Computed values

Crystal & System & Functional & Remark & Highest phonon wavenumber at q = 0 (without LO–TO splitting) [cm-1] \\
\hline
hexagonal NbB$_{2}$ & at 4 GPa & PBEsol & without LO-TO splitting & 833 \\
CuAu-type In$_{0.5}$Ga$_{0.5}$As & - & PBEsol & without LO-TO splitting & 239 \\